DFT results

a free-standing (001) film of 6 cation layers cut from monoclinic (P21/c) Hf0.5Zr0.5O2, Hf and Zr in alternate planes, 2×1 cell, bare, doped with 1 La for Hf and 1 interstitial H per 53 Å² cell, dopants in the middle layers
functional: LDA on r²SCAN+rVV10 geometries
remark: not checked against measurements
solution energy (taking up hexagonal La2O3 and H2O and giving off monoclinic HfO2): 0.032 eV per La

m-ZrO2 (001) slab in vacuum (P21/c, 6 cation layers), La-doped on Zr sites in a 2×1 cell, 2 La and 1 O vacancy per 54 Å² cell, bare, dopants in the outermost cation layer
functional: r²SCAN on r²SCAN+rVV10 geometries
remark: not checked against measurements; includes a lasting rearrangement of the host
solution energy (taking up hexagonal La2O3 and giving off monoclinic ZrO2): -0.645 eV per La
change on doping in the vacuum-level step (face near the dopants minus far face): -2.12 eV

free-standing HfO2 slab (parent phase: polar orthorhombic Pca21, orientation: (100), cation layers: 6), polar axis c, bare 1×2 supercell (51 Å²), 1 La_Hf and 1 F_O in the second cation layer
functional: one-shot HSE06 on r²SCAN+rVV10 orbitals and geometries
remark: not checked against measurements
solution energy (taking up hexagonal La2O3 and HF and giving off monoclinic HfO2 and H2O): -0.337 eV per La